{"compound": "CuAu2AsSe4", "space_group": "I-4", "method": "r2SCAN+rVV10", "magnetization M [μB/atom]": 0.00}
{"compound": "HgCdSeS", "space_group": "R3m", "method": "r2SCAN+rVV10", "magnetization M [μB/atom]": 0.00}
{"compound": "Tc₂Fe₃Si", "space_group": "I4₁/amd, tetragonal", "method": "r2SCAN", "remark": "the magnetic order is undecided", "magnetization M [μB/atom]": 0.00}
{"compound": "TmNiGe", "space_group": "Pnma, orthorhombic", "method": "r2SCAN", "remark": "4f moments left out", "magnetization M [μB/atom]": 0.00}